With PBEsol ΔSCF on r2SCAN+rVV10 geometries, we obtain for a Mo atom (bonded to 2 O and 2 Cl, and to 2 O of the surface) of intact adsorbed MoO2Cl2 on hydroxylated hexagonal La2O3(0001), with 10.0 OH per nm² (coverage 0.83 per nm²) (remark: not checked against measurements; one of several forms of this termination; the surface is metastable, as it has a lower form; partly dissociated, with a bond stretched by over 18%; a bond of the surface opens; a little less sure, as it converged slowly; less sure for a transition metal in a compound) a Mo 3d5/2 BE shift relative to gas-phase MoO$_2$Cl$_2$ (Mo bonded to 2 O and 2 Cl) of -3.71 eV. Calculations on a Mo atom (in ClMoO2; bonded to 2 O and Cl, and to Si of the surface) of reacted MoO2Cl2 (split into ClMoO2 (on Si) and Cl (on Si)) on bare Si(100) p(2×2) surface with tilted dimers (adsorbed at a surface density of 0.85 × 10¹⁴ per cm²) with r2SCAN ΔSCF on r2SCAN+rVV10 geometries (remark: not checked against measurements; other products may be lower; less sure, as electrons probably drifted into a level that the hole pulls down; about the mean of a spin-split line; less sure for a transition metal in a compound) yield a Mo 3d5/2 BE shift relative to gas-phase MoO$_2$Cl$_2$ (Mo bonded to 2 O and 2 Cl) of -5.08 eV and an electronic relaxation component of the Mo 3d5/2 core-electron binding energy (CEBE) shift from Mo coordinated by 2 O and 2 Cl in gas-phase MoO$_2$Cl$_2$ of -2.94 eV.